DFT results

crystal	symmetry	case	method	formation energy [eV per atom]	measured
RbVOF3	P4mm	-	r2SCAN+rVV10	-3.07	-
NiNbO4	P2/c	-	r2SCAN+U	-2.09	-
Nb2N	P-3m1	-	r2SCAN meta-GGA	-0.92	Nb2N (phase not stated): formation enthalpy -248.6 kJ/mol (298 K)
Cs2TlBiBr6	C2/m	-	r2SCAN meta-GGA	-1.38	-
BaTh(PO4)2	C2/c	-	r2SCAN+rVV10	-3.27	-
YbLu2Te4	C2/m	-	r2SCAN+rVV10	-1.64	-
Ta8CoTe	P4/nmm	-	r2SCAN+rVV10	-0.07	-
perovskite KCuF3	I4/mcm	-	r2SCAN+rVV10	-2.43	-
Sr5PtCd2	Fmmm	-	r2SCAN meta-GGA	-0.43	-
Ti2VO6	I41/amd	-	r2SCAN+U	-2.99	-
LiCu3Tc2O6	P-1	-	r2SCAN+rVV10	-1.34	-
Sb2O2(SO4)	I-42d	-	DFT (PBE)	-1.28	-
BaSrPb	Pnma	-	r2SCAN meta-GGA	-0.76	-
Nb2RuB2	P4/mnc	-	DFT (PBE)	-0.64	-
TiF4	I41/amd	no spin	r2SCAN+rVV10	-3.57	TiF4 (Pnma): formation enthalpy -1650.1 kJ/mol (298 K)
Hg3Te2Br2	I213	-	r2SCAN+D3	-0.42	-